Simulation summary

crystal	system	method	remark	initial-state part of the C 1s shift (relative to C bonded to 2 O and C in gaseous AcOH) [eV]
hydroxylated m-HfO2(-111) with 2.3 terminal OH, 2.3 bridging OH and 2.3 H2O per nm²	C atom (bonded to 2 O and C) of intact adsorbed acetic acid, surface coverage 0.76 nm⁻²	r2SCAN ΔSCF on r2SCAN+rVV10 geometries	not checked against measurements; at best metastable, as a reacted form is lower	0.77